Simulation summary

Within RPBE//rev-vdW-DF2, the decomposition of SiH2Cl2* to SiHCl2* + H* over silicon-terminated TaSi2(10-12) with preadsorbed iodine (6.5 atoms/nm²) (in-plane cell area 1.53 nm²) (remark: the barrier may be too high, as the path starts above the reactants' lowest state; the layer rearranges into a higher form than its reference, and a lower one may exist; the search may have missed a lower arrangement of the layer) is found to have a transition-state energy relative to the gas-phase reactant of 3.95 eV.
Within RPBE//rev-vdW-DF2, I loss from AlI3* to give AlI2* and I* on the Al-terminated (001) facet of θ-CuAl2 already covered by 8.2 Cl adatoms per nm² (in-plane cell area 1.46 nm²) (remark: the surface itself rearranges; the layer rearranges into a higher form than its reference, and a lower one may exist; any barrier to entering the layer is left out) is found to have a transition-state energy relative to the gas-phase reactant of 1.36 eV.
Within r2SCAN+rVV10//rev-vdW-DF2, *CH3CH2I → *CH3CHI + *H on Rh(111) predosed with chlorine to 6.0 atoms nm⁻² (in-plane cell area 1.01 nm²) (remark: the same calculation in rev-vdW-DF2 missed its lab check on clean surfaces' barriers; any barrier to entering the layer is left out; the slab's lower magnetic state isn't used) is found to have a transition-state energy relative to the gas-phase reactant of -0.26 eV.
*SiH4 → *SiH3 + *H on Ru(0001) predosed with chlorine to 6.9 atoms nm⁻² (in-plane cell area 1.02 nm²) was studied in rev-vdW-DF2 (remark: this method missed its lab check on clean surfaces' barriers; any barrier to entering the layer is left out), where its transition-state energy relative to the gas-phase reactant equals -0.92 eV.
the reaction Ru(dmbd)(CO)3* → Ru(CH3C(CH2)C(CH2)CH2)(CO)3* + H* on Al-terminated RuAl(100) precovered with 1.9 CH3CH(CH2)CH3 per nm² (1.61 nm² cell, dmbd: 2,3-dimethylbutadiene) was studied in RPBE//rev-vdW-DF2 (remark: any barrier to entering the layer is left out; DFT didn't follow the whole path), where its transition-state energy relative to the gas-phase reactant equals 2.34 eV.
Within rev-vdW-DF2, AlI3* → AlI2* + I* over Al-terminated Al3Ta(110) in the presence of 8.6 CH3O per nm² (in-plane cell area 1.4 nm²) (remark: this method missed its lab check on clean surfaces' barriers; the layer has a lower arrangement that the search missed; the surface itself rearranges; only an estimate, as no saddle converged) is found to have a transition-state energy relative to the gas-phase reactant of 0.26 eV.
Within r2SCAN+rVV10//rev-vdW-DF2, HCOOH* → HCOO* + H* on Mo(321) already carrying 9.0 × 10¹⁴ CO/cm² (in-plane cell area 1.11 nm²) (remark: the same calculation in rev-vdW-DF2 missed its lab check on clean surfaces' barriers; the layer has a lower arrangement that the search missed; the search may have missed a lower arrangement of the layer; any barrier to entering the layer is left out) is found to have a transition-state energy relative to the gas-phase reactant of -0.58 eV.
Within rev-vdW-DF2, the reaction Si3H8* → SiH3SiHSiH3* + H* on Si-terminated C54-TiSi2(111) precovered with 3.7 N(CH3)2 per nm² (1.36 nm² cell) (remark: this method missed its lab check on clean surfaces' barriers; the layer rearranges into a higher form than its reference, and a lower one may exist; any barrier to entering the layer is left out) is found to have a transition-state energy relative to the gas-phase reactant of 0.16 eV.
the reaction Ir(C2H4)2(Cp)* → Ir(C2H4)(Cp)* + C2H4* on Ir(211) was studied in optB88-vdW//rev-vdW-DF2 (remark: the same calculation in rev-vdW-DF2 missed its lab check; it probably has a faster way to split; only an estimate, as no saddle converged; further bonds break past the saddle), where its transition-state energy relative to the gas-phase reactant equals -4.41 eV.
Within r2SCAN+rVV10//rev-vdW-DF2, the reaction SiH3N(CH3)2* → SiH2N(CH3)2* + H* on Si-terminated IrSi(011) (axes b < a < c) precovered with 19.1 Ir per nm² (1.57 nm² cell) (remark: the same calculation in rev-vdW-DF2 missed its lab check on clean surfaces' barriers; the saddle is mainly another motion than the bond's breaking) is found to have a transition-state energy relative to the gas-phase reactant of -1.75 eV.
Within optB88-vdW//rev-vdW-DF2, acac elimination, SiI3OC(CH3)(CHC(CH3)(O))* → acac* + SiI3*, on Ni/Si-terminated NiSi(010) (b < a < c axis convention) (acac: acetylacetonate) (remark: the same calculation in rev-vdW-DF2 missed its lab check; it probably has a faster way to split; only an estimate, as no saddle converged) is found to have a transition-state energy relative to the gas-phase reactant of -2.77 eV.
SiH3OCH(CH3)2* → SiH2OCH(CH3)2* + H* on Si/Ti-terminated Ti5Si3(0001) was studied in RPBE//rev-vdW-DF2 (remark: the saddle has no imaginary mode on a rigid slab; the program warned about an electronic state; the barrier may be too low, as DFT didn't follow the whole path; it probably has a faster way to split; the saddle is mainly another motion than the bond's breaking), where its transition-state energy relative to the gas-phase reactant equals -1.33 eV.
the reaction Al(CH3)2Cl* → Al(CH3)Cl* + CH3* on Al-terminated γ-TiAl(110) precovered with 6.6 I per nm² (in-plane cell area 1.37 nm²) was studied in optB88-vdW//rev-vdW-DF2 (remark: the same calculation in rev-vdW-DF2 missed its lab check on clean surfaces' barriers; the saddle has no imaginary mode on a rigid slab; the surface itself rearranges; the layer rearranges into a higher form than its reference, and a lower one may exist; may include a further rebuilding of the surface), where its transition-state energy relative to the gas-phase reactant equals 1.43 eV.
H transfer to the surface (Si3H8* → SiH3SiHSiH3* + H*) on the Si-terminated (112) slab of tetragonal WSi2 with a preadsorbed Br layer of 6.4 atoms nm⁻² (in-plane cell area 1.24 nm²) was studied in rev-vdW-DF2 (remark: this method missed its lab check on clean surfaces' barriers; the layer has a lower arrangement that the search missed; the surface itself rearranges; the layer rearranges into a higher form than its reference, and a lower one may exist), where its transition-state energy relative to the gas-phase reactant equals 0.60 eV and its change in transition-state energy from the clean surface, with both energies relative to the gas equals 0.83 eV.
Within r2SCAN+rVV10//rev-vdW-DF2, the reaction SiH2Cl2* → SiHCl2* + H* on Si-terminated PtSi(011) (axes b < a < c) precovered with 17.7 Pt per nm² (in-plane cell area 1.58 nm²) (remark: the same calculation in rev-vdW-DF2 missed its lab check on clean surfaces' barriers) is found to have a transition-state energy relative to the gas-phase reactant of -0.80 eV.
Within RPBE//rev-vdW-DF2, SiH3CH3(ads) → SiH2CH3(ads) + H(ads) on acac-precovered (2.6 nm⁻²) Co/Si-terminated CoSi(100) (1.56 nm² cell, acac: acetylacetonate) (remark: any barrier to entering the layer is left out; the top lies below the separated reactants or products) is found to have a transition-state energy relative to the gas-phase reactant of 0.37 eV.